Simulation summary

When a neutral zinc antisite on the hafnium site (next to 8 Zn) in Hf4IrZn3 (space group No. 47) (32-atom cell, chemical potentials of the pure elements) is calculated with r2SCAN, the ΔE_f is 0.5 eV.

When the neutral chlorine self-interstitial in La4InCl5 (space group No. 2) (30-atom cell, chemical potentials of the pure elements) is calculated with r2SCAN+SOC (remark: doubtful: it includes the strain energy of another functional's geometry), the ΔE_f is -3.4 eV.

We ran PBEsol on a neutral germanium vacancy (site 1 of 7) in Ge7Si2C3 (space group No. 8) (36-atom cell, chemical potentials of the pure elements) and found that its ΔE_f is 0.7 eV.

When a neutral tin antisite on the tellurium site in AgSn2TeSe3 (space group No. 166) (28-atom cell, chemical potentials of the pure elements) is calculated with PBEsol, the ΔE_f is 0.7 eV.

When a neutral arsenic antisite on the indium site (next to 2 As and 2 Sb) in ordered InAs0.2Sb0.8 (space group No. 8) (30-atom cell, chemical potentials of the pure elements) is calculated with HSE06 (remark: doubtful: it includes the strain energy of another functional's geometry), the ΔE_f is 1.7 eV.

We ran r2SCAN on a neutral Te-on-Se antisite in a sheet of ZrSeTe (48-atom cell, from the pure elements) and found that its ΔE_f is 0.8 eV.

When a neutral Na-on-Li antisite in Rb2NaLiTe2 (space group P-4m2) (24-atom cell, from the pure elements) is calculated with HSE06 (remark: doubtful: it includes the strain energy of another functional's geometry), the ΔE_f is 0.1 eV.

We ran r2SCAN on a neutral hydrogen interstitial in ordered CdS0.2Te0.8 (space group No. 8) (30-atom cell, chemical potentials of the pure elements) (remark: doubtful) and found that its ΔE_f is 1.9 eV.

When a neutral Te vacancy in MgHgTe2 (space group P-4m2) (32-atom cell, from the pure elements) is calculated with HSE06 (remark: doubtful: it includes the strain energy of another functional's geometry), the ΔE_f is 2.5 eV.

When a neutral carbon vacancy (site 3 of 3) in SnSi5C3Ge3 (space group No. 25) (48-atom cell, chemical potentials of the pure elements) is calculated with PBEsol, the ΔE_f is 0.5 eV.

We ran r2SCAN on a neutral Nb vacancy in NbMoCo4 (space group P-6m2) (36-atom cell, from the pure elements) (remark: doubtful: the cells may be in different spin or electronic states, so their differences needn't come from the stated change) and found that its ΔE_f is -1.2 eV.

We ran PET-OMat-S (machine-learned potential) on a neutral magnesium antisite on the antimony site in Mg2Pd3Sb (space group No. 164) (36-atom cell, chemical potentials of the pure elements) and found that its ΔE_f is -0.5 eV.

When a neutral tellurium vacancy (site 5 of 6) in a sheet of Bi5SbSe3Te6 (30-atom cell, chemical potentials of the pure elements) is calculated with HSE06, the ΔE_f is 1.7 eV.

We ran PBEsol on the neutral potassium self-interstitial in KMnF4 (space group No. 14) (24-atom cell, chemical potentials of the pure elements) and found that its ΔE_f is -0.2 eV.

We ran LDA on a neutral platinum antisite on the selenium site (site 3 of 4) in TiSnPt2Se8 (space group No. 12) (24-atom cell, chemical potentials of the pure elements) (remark: doubtful: it includes the strain energy of another functional's geometry) and found that its ΔE_f is 1.6 eV.

We ran PET-OMat-S+D3(BJ) (machine-learned potential) on a neutral P vacancy (site 2 of 3) in Ga7P3As2Sb2 (space group Cm) (42-atom cell, from the pure elements) and found that its ΔE_f is 2.0 eV.

We ran N12 on a neutral sodium vacancy (site 2 of 2) in Na2TlInS4 (space group No. 10) (32-atom cell, chemical potentials of the pure elements) (remark: doubtful: it includes the strain energy of another functional's geometry) and found that its ΔE_f is 3.0 eV.

When a neutral Cd vacancy (site 4 of 5) in Cd5Zn3Se2Te6 (space group R3m) (48-atom cell, from the pure elements) is calculated with SCAN+rVV10 (remark: doubtful: it includes the strain energy of another functional's geometry), the ΔE_f is 2.5 eV.

We ran OFR2 on a neutral C interstitial in NiHfP2 (space group P4/nmm) (32-atom cell, from the pure elements) (remark: doubtful: it includes the strain energy of another functional's geometry) and found that its ΔE_f is 3.3 eV.

We ran SOGGA on a neutral carbon vacancy (site 1 of 3) in Ti5Nb3C4 (space group No. 8) (24-atom cell, chemical potentials of the pure elements) (remark: doubtful: it includes the strain energy of another functional's geometry) and found that its ΔE_f is 2.8 eV.

We ran r2SCAN on a neutral hydrogen interstitial in TiHf2NbC4 (space group No. 10) (32-atom cell, chemical potentials of the pure elements) and found that its ΔE_f is 1.3 eV.

When the neutral nickel self-interstitial in Y4Ni3Bi8 (space group No. 115) (30-atom cell, chemical potentials of the pure elements) is calculated with optB86b-vdW (remark: doubtful: it includes the strain energy of another functional's geometry), the ΔE_f is -0.2 eV.

When the neutral bismuth self-interstitial in CsRbCa2Bi2 (space group No. 99) (24-atom cell, chemical potentials of the pure elements) is calculated with AM05 (remark: doubtful: it includes the strain energy of another functional's geometry), the ΔE_f is 1.0 eV.

When a neutral copper antisite on the sulfur site (next to 1 Cu and 3 Sc) in Sc5CuS8 (space group No. 216) (28-atom cell, chemical potentials of the pure elements) is calculated with LDA (remark: doubtful: it includes the strain energy of another functional's geometry), the ΔE_f is 5.1 eV.

We ran PET-OMAD-S (machine-learned potential) on a neutral yttrium vacancy in YAu5 (space group No. 216) (24-atom cell, Y-rich growth conditions) and found that its ΔE_f is 3.9 eV.

We ran OFR2 on a neutral strontium vacancy in Sr2Pt3AgAl4 (space group No. 115) (30-atom cell, chemical potentials of the pure elements) (remark: doubtful: it includes the strain energy of another functional's geometry) and found that its ΔE_f is 3.2 eV.

We ran PBEsol on a neutral Ru vacancy in Ta3Ru2Al (space group P4/mmm) (24-atom cell, from the pure elements) and found that its ΔE_f is 2.4 eV.

When a neutral B vacancy (site 2 of 2) in Ta4B3Sn (space group P63/mmc) (48-atom cell, from the pure elements) is calculated with r2SCAN+SOC (remark: doubtful: it includes the strain energy of another functional's geometry), the ΔE_f is 2.4 eV.

When a neutral palladium vacancy (site 3 of 5) in ScPd14Zn (space group No. 123) (32-atom cell, chemical potentials of the pure elements) is calculated with optB88-vdW (remark: doubtful: it includes the strain energy of another functional's geometry), the ΔE_f is 1.3 eV.

When a neutral B interstitial in Ti5Se8 (space group C2/m) (26-atom cell, Se-rich) is calculated with HSE06 (remark: doubtful: it includes the strain energy of another functional's geometry), the ΔE_f is 2.4 eV.

When a neutral Au vacancy in Sr2Au3Ga6 (space group P31m) (33-atom cell, from the pure elements) is calculated with HSE06 (remark: doubtful: it includes the strain energy of another functional's geometry), the ΔE_f is 1.3 eV.

We ran PBEsol on a neutral aluminum vacancy (site 2 of 5) in Ni2CuAl5 (space group No. 160) (32-atom cell, chemical potentials of the pure elements) and found that its ΔE_f is 0.9 eV.